In₀.₀₆₂₅Al₀.₁₂₅Ga₀.₈₁₂₅As/In₀.₁₂₅Ga₀.₈₇₅As₀.₈₁₂₅P₀.₁₈₇₅ heterostructure, coherently strained to (001)-oriented GaAs | HSE06+SOC | band offset CBM(In₀.₁₂₅Ga₀.₈₇₅As₀.₈₁₂₅P₀.₁₈₇₅) − CBM(In₀.₀₆₂₅Al₀.₁₂₅Ga₀.₈₁₂₅As): -0.0618 eV | band offset VBM(In₀.₀₆₂₅Al₀.₁₂₅Ga₀.₈₁₂₅As) − VBM(In₀.₁₂₅Ga₀.₈₇₅As₀.₈₁₂₅P₀.₁₈₇₅): 0.00486 eV | calculated bandgap of In₀.₀₆₂₅Al₀.₁₂₅Ga₀.₈₁₂₅As: 1.36 eV | calculated bandgap of In₀.₁₂₅Ga₀.₈₇₅As₀.₈₁₂₅P₀.₁₈₇₅: 1.30 eV
tetragonal CdZnTe₂(112) [zincblende (110)] grown on rutile-type CoF₂(100), fit 3 | r²SCAN+rVV10 | separation work: 0.576 J/m^2 | shortest interatomic distance across the interface: 2.08 Å | interface dipole: -0.784 eV
cubic CdTe(110)/tetragonal InGaSb₂(100) [zincblende (110)] | r²SCAN+rVV10 with HSE06 band edges | band offset VBM(CdTe) − VBM(InGaSb₂): -0.866 eV | band offset CBM(CdTe) − CBM(InGaSb₂): 0.313 eV
cubic RuAl(110) grown on tetragonal BaTiO₃(100) | r²SCAN+rVV10 | shortest interatomic distance across the interface: 1.92 Å | interface dipole: 0.227 eV
trigonal AgScSe₂(101̄0) grown on cubic Si(111) | r²SCAN+rVV10 | separation work: 2.11 J/m^2 | shortest interatomic distance across the interface: 2.34 Å | interface dipole: -0.0263 eV
cubic LaZn(110) grown on tetragonal CdZnTe₂(100) [zincblende (110)] | r²SCAN+rVV10 | shortest interatomic distance across the interface: 2.59 Å | interface dipole: -1.09 eV
hexagonal MoC(101̄0)/tetragonal SnO(001) stack, fit 2 | r²SCAN+rVV10 with HSE06 band edges (remark: this method failed a lab check: a barrier's change between two metals on one substrate) | φ_Bn: -0.268 eV | φ_Bp: 0.510 eV
rhombohedral B₆P(101̄1)/monoclinic HfS₃(001) | r²SCAN+rVV10 with HSE06 band edges | band offset VBM(B₆P) − VBM(HfS₃): -0.905 eV | band offset CBM(B₆P) − CBM(HfS₃): 0.360 eV
bilayer with ZrSSe on top of WSTe | r²SCAN+rVV10 (remark: unreliable, as it has next to no gap) | interfacial binding energy (E_b): 16.9 meV/Å^2 | d_interlayer: 3.66 Å | interface dipole: 0.688 eV
bilayer with PtSe₂ on top of ZrSe₂ | r²SCAN+rVV10 | interfacial binding energy (E_b): 14.8 meV/Å^2 | d_interlayer: 3.40 Å | interface dipole: -0.0687 eV
rhombohedral TlBiS₂(0001)/cubic InP(111)B | r²SCAN+rVV10 with HSE06 band edges | band offset VBM(TlBiS₂) − VBM(InP): -0.115 eV | band offset CBM(TlBiS₂) − CBM(InP): -1.10 eV
Pm-3m ScRh3(110) on I-42d CuAlS2(101) | r²SCAN+rVV10 (remark: this method failed a lab check: work of separation) | separation work: 2.11 J/m^2
rhombohedral RbNdSe₂(101̄4) grown on cubic GeTe(110), fit 2 | r²SCAN+rVV10 | separation work: 0.424 J/m^2 | shortest interatomic distance across the interface: 2.84 Å | interface dipole: -1.21 eV
Ruddlesden-Popper barium orthostannate [I4/mmm] | r2SCAN | calculated VBM–CBM gap: 3.5 eV
orthorhombic LaRhO₃(110)/orthorhombic RuP₂(010) | r²SCAN+rVV10 with HSE06 band edges | band offset VBM(LaRhO₃) − VBM(RuP₂): -0.311 eV | band offset CBM(LaRhO₃) − CBM(RuP₂): 0.789 eV
Fm-3m Al(100) on I-42d CuPN2(110), fit 3 | r²SCAN+rVV10 | shortest interatomic distance across the interface: 1.88 Å | interface dipole: -0.627 eV
body-centered cubic V(110) grown on polar orthorhombic ZrO₂(210), fit 2 | r²SCAN+rVV10 | shortest interatomic distance across the interface: 2.00 Å | interface dipole: 1.74 eV
tetragonal AsBaFZn [P4/nmm] | HSE06 | hole Fermi surface complexity factor (HSE06): 3.2 | HSE06 hole effective mass along the lightest direction: 0.36 m0 | minimum vertical separation between the two highest valence bands near the VBM (HSE06): 0.19 eV | assured hole Fermi surface complexity factor (HSE06): 3.2 | assured valence-band density of states effective mass at the HSE06 level: 1.19 m0
cubic MgAl₂O₄(100)/chalcopyrite MgGeAs₂(100) | r²SCAN+rVV10 with HSE06 band edges | band offset VBM(MgAl₂O₄) − VBM(MgGeAs₂): -3.79 eV | band offset CBM(MgAl₂O₄) − CBM(MgGeAs₂): 1.97 eV
P4/nmm SrTiN2(001) on Pnma Sb2Se3(100) | r²SCAN+rVV10 | separation work: 0.397 J/m^2 | shortest interatomic distance across the interface: 3.18 Å | interface dipole: -1.22 eV
In₀.₃₁₂₅Ga₀.₆₈₇₅As₀.₃₁₂₅Sb₀.₆₈₇₅/In₀.₀₆₂₅Ga₀.₉₃₇₅As₀.₁₂₅Sb₀.₈₇₅ heterostructure, coherently strained to (001)-oriented InAs | HSE06+SOC | band offset VBM(In₀.₃₁₂₅Ga₀.₆₈₇₅As₀.₃₁₂₅Sb₀.₆₈₇₅) − VBM(In₀.₀₆₂₅Ga₀.₉₃₇₅As₀.₁₂₅Sb₀.₈₇₅): -0.0758 eV | calculated bandgap of In₀.₀₆₂₅Ga₀.₉₃₇₅As₀.₁₂₅Sb₀.₈₇₅: 0.449 eV
body-centered cubic Na(110) grown on tetragonal Ta₅Si₃(211), fit 2 | r²SCAN+rVV10 | separation work: 1.44 J/m^2 | shortest interatomic distance across the interface: 2.83 Å | work function of Na minus that of Ta₅Si₃: -1.53 eV
GaAs/In₀.₄₃₇₅Al₀.₄₃₇₅Ga₀.₁₂₅As₀.₀₆₂₅P₀.₉₃₇₅ heterostructure, coherently strained to (001)-oriented GaAs | HSE06+SOC | band offset VBM(GaAs) − VBM(In₀.₄₃₇₅Al₀.₄₃₇₅Ga₀.₁₂₅As₀.₀₆₂₅P₀.₉₃₇₅): 0.692 eV | calculated bandgap of GaAs: 1.30 eV
defect chalcopyrite ZnAl₂Se₄(100) grown on tetragonal CuInSe₂(103) | r²SCAN+rVV10 | separation work: 0.531 J/m^2 | shortest interatomic distance across the interface: 2.35 Å | interface dipole: 0.571 eV